Computed values

We ran r2SCAN with HSE06 band edges on the crystalline VC/a-HfO2 interface, interfacial oxygen 2 nm⁻² (remark: a learned potential made the glass; doubtful) and found that its Schottky barrier Φ_p is 2.761 eV. When SiC(110) (F-43m) on a Mg2V2O7(001) substrate is calculated with r2SCAN+rVV10 with HSE06 band edges, the E_v(film) - E_v(substrate) is 2.42 eV and the E_c(film) - E_c(substrate) is 0.42 eV.